[r2SCAN] Y6TaO12 in R-3: distance to the next valence band of its spin = 0.00 eV
[r2SCAN] Cs2SrPuO4 in P2/m: distance to the next valence band of its spin = 0.13 eV